* ordered Mg0.25Cd0.75F2 [Immm], on the lattice of MgMn3F8: DFT-PBE calculated min. direct gap 3.695 eV
* In4Ga3P3Sb4 [Cm], at 1.5 GPa: DFT-r2SCAN calculated min. direct gap 0.433 eV